Computed values

thorium tungsten boride ThWB₄ (space group Cmmm, #65), Ta_{W} defect, 1 out of 4 / PBEsol / substitutional energy: -0.65 eV
magnesium zinc oxide MgZn₃O₄ (space group Cm, #8), Mn_{Zn} defect (site 1 of 3), -2.4% biaxial strain in the (112̄0) plane, 1/12 doping / r2SCAN / substitutional energy: -0.36 eV
barium copper arsenide BaCu₂As₂ (space group I4/mmm, #139), Al_{Cu} defect, 1 out of 10 / PBEsol / substitutional energy: -0.57 eV
Ga5AlN6 (space group P3m1), Pb substituting for Ga (site 5 of 5), 1 in 20 / r2SCAN+rVV10 / substitutional energy: 4.92 eV
Si₂GeSn (space group P3m1, #156), Bi_{Ge} defect, 1 out of 9 / PET-OMat-S (machine-learned potential) / substitutional energy: 1.16 eV
SiGe₇ (space group P3m1, #156), Sb_{Ge} defect (site 5 of 7), 1 out of 28 / PBEsol (remark: doubtful) / substitutional energy: 0.64 eV
intermetallic CoNi₂Al₃ (space group P3̄m1, #164), Sn_{Al} defect (next to 2 Co and 6 Ni), 1 out of 18 / r2SCAN+rVV10 / substitutional energy: 1.70 eV
tantalum niobium nitride TaNbN₂ (space group Pmm2, #25), C_{N} defect (next to 2 Nb and 4 Ta), 1 out of 16 / PBE (remark: doubtful: it includes the strain energy of another functional's geometry) / substitutional energy: 1.58 eV
lanthanum disilicate (La₂Si₂O₇) (space group P2₁/m, #11), N_{O} defect (site 4 of 5), 1 out of 28 / MACE-MPA-0 (machine-learned potential) / substitutional energy: 4.78 eV
GeSiO₄ (space group I4̄, #82), Al_{Si} defect, 1 out of 5 / PET-OMat-S (machine-learned potential) / substitutional energy: 1.96 eV
molybdenum platinum silicide MoPt₂Si₃ (space group Pmc2₁, #26), Zn_{Pt} defect (5-fold site), 1 out of 8 / PBEsol (remark: doubtful: it includes the strain energy of another functional's geometry) / substitutional energy: 2.03 eV
sodium thioarsenate (Na₃AsS₄) (space group I4̄3m, #217), Sn_{As} defect, 1 out of 4 / PW91 (remark: doubtful: it includes the strain energy of another functional's geometry) / substitutional energy: 0.34 eV
InGaPAs (space group R3m), Si substituting for As (next to 4 Ga), 1 in 8 / r2SCAN / substitutional energy: 1.53 eV
NbWSe₂Te₂ (space group P6̄m2, #187), Sb_{W} defect, 1 out of 4 / optB88-vdW (remark: doubtful: it includes the strain energy of another functional's geometry) / substitutional energy: 2.74 eV
Ge₃Si₂ (space group Cm, #8), Sb_{Ge} defect (site 6 of 6), 1 out of 18 / PET-MAD-S 1.6 (machine-learned potential) / substitutional energy: 0.79 eV
tantalum tungsten silicide TaW₃Si₈ (space group Fmmm, #69), Ga_{Si} defect (next to 5 Si and 5 W), 1 out of 16 / r2SCAN / substitutional energy: 0.64 eV
Ti₂CN (space group P4/mmm, #123), B_{C} defect, 1 out of 8 / PBEsol / substitutional energy: 0.87 eV
HfSn₂S₅Se (space group P3m1, #156), Br_{Se} defect, 1 out of 4 / PBE+D3(BJ) / substitutional energy: -0.49 eV
gallium aluminum arsenide Ga₃AlAs₄ (space group P3m1, #156), Sn_{Al} defect, 1 out of 4 / MACE-MPA-0 (machine-learned potential) / substitutional energy: 1.03 eV
SiGe₁₁ (space group P3m1, #156), Ga_{Si} defect, 1 out of 4 / PBE (remark: doubtful) / substitutional energy: 0.01 eV
cadmium zinc telluride CdZn₂Te₃ (space group P6₃mc, #186), Cu_{Zn} defect (site 1 of 2), 1 out of 12 / r2SCAN+D3(BJ)-ATM (remark: doubtful: it includes the strain energy of another functional's geometry) / substitutional energy: 1.37 eV
Zn₅S₂Se₂Te (space group Imm2, #44), P_{Se} defect (site 2 of 2), 1 out of 6 / PBE+D3 (remark: doubtful: it includes the strain energy of another functional's geometry) / substitutional energy: 1.73 eV
WMo₃S₃Te₅ (space group P1, #1), F_{S} defect (site 3 of 3), 1 out of 6 / r2SCAN+rVV10 / substitutional energy: -0.22 eV
VNbAs2Cl2 (space group P2/m), Ru substituting for Nb, 1 in 4 / r2SCAN (remark: doubtful: it includes the strain energy of another functional's geometry) / substitutional energy: 2.55 eV